| compound | symmetry | theory | calculated band gap [eV] |
|---|---|---|---|
| rhombohedral LuOsH6 | R-3m | HISS | 0.00 |